Simulation summary

[r2SCAN+rVV10] orthorhombic CsEr2Ag3Te5 (Cmcm, No. 63), (010) slab: surface energy = 0.35 J/m2